DFT results

Q: What does r²SCAN give for InAlO3 (R3c)?
A: The phonon thermal conductivity κ_ph in the direction where it is highest, from the Boltzmann equation with r2SCAN at room temperature is 13.06 W m-1 K-1.

Q: What does r²SCAN give for CdZn2TeIBr3 (Imm2)?
A: The density is 4.59 g/cc, the formation energy with respect to competing phases is 41 meV atom⁻¹ and the cohesive energy of the solid is 2.27 eV per atom.

Q: What does r²SCAN give for SrLaVO5 (P21/c)?
A: The shear elastic modulus is 33 GPa and the modulus of elasticity in tension is 86 GPa.

Q: What does r²SCAN give for LiMg3Ti2B12 (P6mm)?
A: The incompressibility is 159 GPa.

Task: estimate the r2SCAN+D4 result for AlSiSe (R-3m).
Answer: volume 23.5 Å3/atom

Q: What does HSE06 give for AgScS2 (I41/amd)?
A: The calculated direct gap E_g^dir is 2.50 eV.

Q: What does G0W0 with spin-orbit coupling give for BaGe2Te5 (I-42d)?
A: The calculated band-gap energy is 1.42 eV.

Task: estimate the r²SCAN result for Na3NbO4 (I-43m).
Answer: density 3.89 g/cc, formation energy with respect to competing phases -102 meV atom⁻¹ and cohesive energy of the solid 5.06 eV per atom
Experimentally, Na3NbO4 (form A, monoclinic, C2/m) has a density of 3.84 g/cm³ (X-ray density, Z = 8, X-ray powder diffraction).

Q: What does HSE06 give for Na2LaTcO6 (P21)?
A: The calculated direct gap E_g^dir is 2.64 eV and the calculated SOC-corrected band gap is 2.56 eV.

Q: What does derived from AMSET without the carriers' screening of phonons (r2SCAN's bands fitted to HSE06's, with spin-orbit coupling), and from the phonons' Boltzmann equation (r2SCAN) give for Ba3(AsO4)2 (R-3m) (temperature: 300)?
A: The dimensionless figure of merit at 900 K, optimised over electron concentration, with the phonon thermal conductivity scaled from 300 K is 0.2.

Q: What does r²SCAN give for Hf4B4BiS (P-6m2)?
A: The enthalpy of formation is -0.93 eV per atom.

Q: What does r2SCAN+rVV10 give for Ca2PdV2O8 (C2/m)?
A: The volume is 14.1 Å3/atom.

Q: What does r²SCAN give for Ca4LaBiTe4 (I4/m)?
A: The volume is 33.6 Å3/atom.

Task: estimate the r²SCAN result for WMo (Fd-3m).
Answer: volume 15.8 Å3/atom

Task: estimate the r²SCAN result for HgInO2 (R-3m).
Answer: ΔR between polarizations at 633 nm 16 points and a* − b* 9.0

Task: estimate the r²SCAN result for Mg6Cu2Zn (Immm).
Answer: enthalpy of formation -0.07 eV per atom

Task: estimate the r²SCAN result for a (10-10) slab of Fe8Sn (R-3).
Answer: surface energy per unit area 2.06 J/m^2

Task: estimate the HSEsol result for monoclinic BaBiO3 (C2/m).
Answer: magnetization M 0.00 Bohr magnetons per atom

Q: What does r2SCAN+rVV10 give for Ge2SiH2SeCl2 (P21/c)?
A: The volume is 23.1 Å3/atom.

Task: estimate the r²SCAN result for KTaWSi4N8 (Pmm2).
Answer: calculated band-gap energy 0.52 eV

Q: What does PBEsol give for PbIn8O8 (Fm-3m)?
A: The magnetization M is 0.00 Bohr magnetons per atom.

Task: estimate the HSE06 with spin-orbit coupling result for Bi2PTe3I2Br (Cm).
Answer: overall proportion of CBM spin polarization along one axis from HSE06 55 %, ΔE_valley (VBM, HSE06) 0.000 meV and HSE06 lowest direct band gap minus fundamental band gap, both including spin–orbit coupling 0.01 eV

Q: What does HSE06 give for Pb4Zr3TiO12 (R3m)?
A: The magnetization M is 0.00 Bohr magnetons per atom.

Task: estimate the r2SCAN+rVV10 result for (H3O)NO3 (R-3).
Answer: magnetization M 0.00 Bohr magnetons per atom

Q: What does Boltzmann equation in PET-MAD, on a structure that the potential relaxed and DFT didn't give for Pt2ZrO4 (I41/a) (temperature: 300, grain: 50)?
A: The MLIP-BTE fraction of phonon thermal conductivity arising from intermode tunneling at room temperature is 1.96 %, the τ_4ph⁻¹/τ_tot⁻¹ for heat-carrying phonons at room temperature (machine-learned potential, Boltzmann equation) is 3.0 %, the κ-weighted median phonon MFP (MLIP, BTE, 300 K) is 70.0 nm, the a-axis lattice thermal conductivity at room temperature (BTE, machine-learned potential) is 15.95 W m-1 K-1, the lattice thermal conductivity along the b axis at room temperature from the Boltzmann transport equation with a machine-learning potential is 15.95 W m-1 K-1 and the c-axis κ_lat at room temperature from Boltzmann transport with a machine-learned force field is 11.82 W m-1 K-1.

Task: estimate the HSE06 result for CaO (temperature: 300).
Answer: largest principal value of the lattice thermal conductivity tensor at room temperature (HSE06, phonon BTE) 25.44 W m-1 K-1, isotopically pure mean κ_L at room temperature (HSE06, BTE) 26.39 W m-1 K-1, four-phonon scattering rate normalized to the total rate for heat-carrying phonons at room temperature (BTE at the HSE06 level) 10.0 %, cutoff MFP giving half of the total lattice thermal conductivity at room temperature by the BTE with the HSE06 hybrid functional 32.2 nm, HSE06 lattice thermal conductivity in the a direction at room temperature from the phonon BTE 25.44 W m-1 K-1 and HSE06-BTE κ_l ∥ b at room temperature 25.44 W m-1 K-1
Experimentally, it has a thermal conductivity of 13.9 W/(m K) (ceramic, pore-free).

Q: What does Boltzmann equation in the hybrid HSE06, with Li's mass set to 1 give for 2H-LiTaS2 (temperature: 300, mass of: Li, mass: 1.0)?
A: The average κ_L at room temperature (HSE06 BTE, one element's mass modified) is 34.49 W m-1 K-1, the largest principal value of the HSE06 BTE lattice thermal conductivity tensor at room temperature after mass substitution on one element is 48.22 W m-1 K-1, the lowest directional κ_L at room temperature from the HSE06 phonon Boltzmann transport equation with one element's mass modified is 7.03 W m-1 K-1, the κ_ph along the most conductive direction divided by κ_ph along the least conductive at room temperature (Peierls–Boltzmann equation, HSE06, one element's mass artificially changed) is 6.86, the mean lattice thermal conductivity κ_l at room temperature from HSE06 Boltzmann transport, with all elements monoisotopic and one assigned a different mass is 36.15 W m-1 K-1 and the mean relative phonon linewidth at room temperature (BTE, HSE06, one element's mass changed) is 1.20 %.

Task: estimate the r²SCAN result for Mg3BeS4 (R3m).
Answer: density 2.52 g/cc, formation energy with respect to competing phases 115 meV atom⁻¹ and cohesive energy of the solid 4.04 eV per atom

Q: What does r2SCAN+rVV10 give for Ba3CdTe5 (P63/m)?
A: The volume is 35.8 Å3/atom.

Task: estimate the r²SCAN result for Sc7Zn2B10 (Cmmm).
Answer: volume 11.8 Å3/atom

Q: What does r²SCAN give for LuBiCl6 (Amm2)?
A: The incompressibility is 21 GPa.

Q: What does r²SCAN give for MgIn2Te4 (R-3m)?
A: The calculated Kane parameter E_p for the transition across the lowest direct bandgap is 1.04 eV.